trigonal Te by r2SCAN+rVV10 → computed bandgap 0.27 eV [observed: band gap = 0.34 eV (hexagonal)]
TcN (space group P63/mmc, No. 194) by PW91 → computed bandgap 0.00 eV